Calculated properties

Crystal, System, Method, Remark, Migration barrier (within the (0 0 1) plane) [eV]
4H-SiC, "Pᵢ migration, q=+3", CCSD(T) embedded in RPA+, "The region's orbitals weren't clearly set apart from the rest in both structures, so the two regions may not be alike; this method missed its lab check", 1.40